Task: estimate the PBEsol result for PbCO2Cl [C2/m].
Answer: heat of formation -1.25 eV/atom

Q: What does MACE-MPA-0 (machine-learned potential) give for PdPt3Ni4Ge2Si2 [I4mm]?
A: The bulk elastic modulus is 178 GPa.